r²SCAN+D3(BJ) predicts that 3R-MoSSe [R3m, No. 160] has a lattice constant a of 3.237 Å, a lattice constant c of 18.93 Å, a density of 6.003 g/cm³, a mean distance to the nearest neighbour of 2.445 Å and a mean spacing of the layers of 6.311 Å. DFT-PBEsol gives Al-site Cd (CdAl) in AlGaP2 [R3m, No. 160] (1 out of 7) a lattice constant a of 3.841 Å, a lattice constant c of 19.50 Å, a mean distance from the doped site to its 4 nearest neighbours of 2.511 Å and a change in volume per atom of 1.039 %.